Computed values

Task: estimate the DFT (r2SCAN) result for La6LuSc (Pmm2) (2 + 2 superlattice).
Answer: mean distance from Lu to its 12 nearest neighbours 3.676 Å